DFT results

compound, space group, case, functional, remark, result
Co8ZrSc3, R3m, "Cd_Sc center (next to 12 Co, 1 Sc and 3 Zr), on 1 of 9 sublattice sites", r2SCAN+rVV10, -, N(E) within ~0.4 eV of E_F 0.861 states/eV per atom; spin polarization near E_F -44.12 %; net spin magnetization integrated over the cell 27.18 μ_B; largest single-site spin moment (m_max) 1.609 μ_B
Pd3S2(10-11) slab, R32, film 17.5 angstroms in thickness, PBEsol, -, surface energy γ 0.68 J/m2
Ni3Fe7, -, "film, in (100) orientation,, thickness ≈ 13 Å, indexed as {110} in the underlying cubic cell, Co substituted for the outermost Fe", HSE06, -, calculated energy gap 0.00 eV
AlCu2Pt4Ru, P4/mmm, "V_Cu^0 center (next to 4 Al and 8 Pt), 32-atom host supercell, chemical potentials taken from the elemental phases", MACE-MPA-0 (machine-learned potential), -, formation energy 0.88 eV
PbTe2, Pnnm, "(001) surface, 11.8 Å film", HISS+SOC, -, IP 4.64 eV
Cd3MgSTe3, R3m, -, PBEsol, -, hole effective mass (harmonic mean over directions) 0.190 m₀; modulus of rigidity (Hill average) 13.58 GPa; Young's modulus (Voigt–Reuss–Hill average) 36.85 GPa; elastic modulus C11 64.68 GPa; elastic modulus C12 32.68 GPa
Nb6RuAu, Pm-3, "neutral Ru vacancy, 32-atom cell, from the pure elements", PET-OMat-S (machine-learned potential), -, formation energy 3.43 eV
ZnIrSr2(11-20) slab, R3m, film 15.1 angstroms in thickness, r2SCAN, -, N(E) within ~0.2 eV of E_F 0.644 states/eV per atom
TiRu, -, "(110) film, about 9 Å thick", r2SCAN+rVV10, -, N(E) within ~0.2 eV of E_F 0.607 states/eV per atom
In2Si2Te5S, -, free-standing 2D crystal, PBEsol, doubtful, IP 5.24 eV
W2Ru5Co, Amm2, "neutral Co vacancy, 32-atom cell, from the pure elements", PBEsol, -, formation energy 2.82 eV
In7NAs6, R3m, -, HISS, -, calculated HOMO-LUMO gap 0.032 eV
W2CuYO8, P2/c, "Pb_Cu center, on 1 of 4 sublattice sites", HSE06, -, calculated widest gap in the density of states around E_F 1.632 eV; calculated HOMO-LUMO gap 0.000 eV; net spin magnetization integrated over the cell 1 μ_B; largest single-site spin moment (m_max) 0.173 μ_B
SnGe5Te6, Pm, "V_Te^0 center (site 1 of 4), 24-atom host supercell, chemical potentials taken from the elemental phases", PET-MAD-S 1.6 (machine-learned potential), -, formation energy 1.60 eV
Mn2CuAs2O8, P-1, "(001) surface, 6.2 Å film", HSE06, -, calculated energy gap 2.89 eV
ZnPtBa(11-20) slab, P-6m2, film 17.5 angstroms in thickness, HISS, doubtful: it includes the strain energy of another functional's geometry, surface energy γ 0.67 J/m2
Pb2SrO2Cl2, C2/m, -, rVV10, -, formation energy per atom -1.89 eV per atom
Cs2Ga2As2O, -, "(110) film, about 8 Å thick (on the ordered crystal's own axes), with K for the outermost Cs", TASK, -, electron affinity 0.88 eV
Y2SSeH2(11-20) slab, P-3m1, film 3.8 angstroms in thickness, PBEsol, -, IP 5.57 eV
Tl3BO3, P63/m, "V_Tl^0 center, 28-site supercell", HSE06, doubtful, net spin magnetization integrated over the cell 0.000 μ_B; largest single-site spin moment (m_max) 0.000 μ_B
RbBrF6, R-3m, -, HSE06, doubtful: the result may have an error that comes from the set-up or the analysis, CBM effective mass 4.75 m₀
MoSTe, -, "W_Mo center (8-fold site) in a sheet, on 1 of 12 sublattice sites", r2SCAN+rVV10, -, IP 5.34 eV
Ga2In2PSb3(11-20) slab, P3m1, film 10.8 angstroms in thickness, r2SCAN+D3(BJ)-ATM, -, electron affinity 3.78 eV
ScY3O6, R-3, -, r2SCAN, -, unit-cell parameter a 9.451 Å; c lattice constant 10.97 Å
alpha-Cr2Ti, -, "Na_Ti center, on 1 of 8 sublattice sites", r2SCAN+SOC, -, N(E) within ~0.4 eV of E_F 0.880 states/eV per atom
Au4Pd3, Immm, -, PBEsol, -, volume 15.9 Å^3/atom
Ge7Si3C6, Cm, "P_C center (site 1 of 6), doped with 16.7% phosphorus", r2SCAN, -, N(E) within ~0.4 eV of E_F 0.172 states/eV per atom
Ag3CuIn, Pnma, "(100) surface, 3.5 Å film", LDA, doubtful: it includes the strain energy of another functional's geometry, surface energy γ 1.25 J/m2
ZrPd2Cu, Pmmn, "Hf substituting for Zr, 1 in 8", PBEsol, -, N(E) within ~0.4 eV of E_F 0.425 states/eV per atom
CuPtW(100) slab, P4/nmm, film 4.1 angstroms in thickness, vdW-DF, -, WF 4.29 eV
TaRhNiCu, I-4m2, -, PBEsol, -, θ_D from the mean sound velocity 376.1 K
PtSnS3Se, C2/m, "Bi_Pt center, on 1 of 8 sublattice sites", r2SCAN, -, unit-cell parameter a 12.57 Å; lattice parameter b 7.344 Å; c lattice constant 7.354 Å; ⟨d⟩ from the doped site to its 6 NNs 2.775 Å; volume change per atom 1.653 %